Calculated properties

tetragonal W2AlGe3 [P4mm, tetragonal]
functional: DFT (r2SCAN)
elastic stiffness constant C11: 300 GPa
elastic stiffness constant C12: 157 GPa
elastic stiffness constant C13: 101 GPa
elastic stiffness constant C33: 393 GPa
elastic stiffness constant C44: 177 GPa
elastic stiffness constant C66: 191 GPa